DFT results

DFT (PBE) run on trigonal Na₂LiGa₃S₃Se₃ [P31c, No. 159] finished: D_calc = 4.103 g/cm³, average nearest-neighbor distance = 2.613 Å, lattice constant a = 6.434 Å, unit-cell parameter c = 13.44 Å
DFT (PBE) run on Cd6HgTe7 [R3m], -1.5% uniaxial strain along [0001] finished: average strain perpendicular to the loading direction = 0.422 %
GFN1-xTB (tight binding) run on orthorhombic indium gallium arsenide InGa₂As₃ [Imm2, No. 44], (010) in-plane biaxial strain of +1%, no out-of-plane cell relaxation finished: lowest zone-center optical phonon frequency (negative if imaginary) = 41.06 cm^-1
DFT (PBEsol) run on cubic lithium copper titanium sulfide LiCuTi₄S₈ [F-43m, No. 216], uniaxial strain ∥ [111]: +2% (remark: doubtful) finished: density of electronic states g(E) within roughly 0.4 eV on either side of the Fermi level = 0.493 states/eV per atom
DFT (PBE) run on GeBiSbTe₄, ultrathin sheet, +4% in-plane uniaxial strain perpendicular to the shortest lattice vector, other dimensions fixed finished: CBM depth below vacuum = 4.5 eV
DFT (PBEsol) run on Sc₂SeTe₂, ultrathin sheet, uniaxially strained in-plane by +2.4%, normal to a shortest lattice vector finished: harmonic average of the effective mass of holes over crystal directions = 0.173 m0, elastic strain energy = 3.335 meV/atom, uniaxial membrane stress (negative in compression) = 1.642 N/m
PET-OMat-S (machine-learned potential) run on hcp Ag [P63/mmc], -1% biaxial strain in the (0001) plane (remark: without LO-TO splitting) finished: highest optical phonon frequency at Γ = 158 cm^-1
rev-vdW-DF2 run on CrNi3Tl2Se4 [P-4m2] finished: cell volume per atom = 20 Å^3/atom